Crystal & Space group & Case & Functional & Remark & Result \\
\hline
monoclinic hafnium oxide & - & pair made of lutetium on the hafnium site and titanium on the hafnium site, charge +1, spin 1, about C1 symmetry, nucleus: O with 1 Ti at 1.82 Å, 1 Hf at 2.20 Å and 1 Lu at 2.26 Å, 2.59 Å from the atom with the most spin & DFT-HSE06 & - & ¹⁷O A_iso -6.86 MHz; uniaxial hyperfine constant b of the oxygen-17 nucleus (A∥ = a + 2b) -7.04 MHz; quadrupolar coupling constant χ of oxygen-17 -1.86 MHz; η_EFG 0.79; Voronoi atomic spin population ρ 0.085 electrons; s-orbital spin population in the atom's PAW sphere 0.002 electrons \\
alpha-alumina & - & pair made of nitrogen on the oxygen site and copper at an interstitial site, charge +1, spin 1/2, about C1 symmetry, nucleus: O with 4 Al at 1.92 to 2.09 Å and 1 Cu at 2.04 Å, 2.04 Å from the atom with the most spin, mean of 2 alike & PBEsol on HSE06 geometries & - & ¹⁷O A_iso -14.9 MHz; uniaxial hyperfine constant b of the oxygen-17 nucleus (A∥ = a + 2b) -6.98 MHz; quadrupolar coupling constant χ of oxygen-17 1.71 MHz; Voronoi atomic spin population ρ 0.036 electrons \\
ordered Hf₀.₅Zr₀.₅O₂ & Pc, no. 7 & pair made of gallium on the hafnium site and a missing oxygen atom, polar orthorhombic phase, Hf and Zr in alternate (001) planes, charge -2, spin 1/2, on the O site with 2 Hf and 1 Zr at a mean 2.11 Å, about C1 symmetry, nucleus: O with 2 Zr at 2.10 to 2.15 Å and 1 Hf at 2.14 Å, 4.08 Å from the atom with the most spin & PBEsol on HSE06 geometries & - & ¹⁷O A_iso -12.2 MHz; uniaxial hyperfine constant b of the oxygen-17 nucleus (A∥ = a + 2b) -1.91 MHz; quadrupolar coupling constant χ of oxygen-17 -1.08 MHz; Voronoi atomic spin population ρ 0.015 electrons \\
monoclinic zirconia & P2₁/c, no. 14 & tantalum on the zirconium site, charge 0, spin 1/2, about C1 symmetry, nucleus: O with 3 Zr at 2.17 to 2.25 Å and 1 Ta at 2.23 Å, 2.23 Å from the atom with the most spin & r2SCAN on HSE06 geometries & in a test radical the isotropic part was over 25% off the all-electron value & ¹⁷O A_iso 0.13 MHz; uniaxial hyperfine constant b of the oxygen-17 nucleus (A∥ = a + 2b) -1.58 MHz \\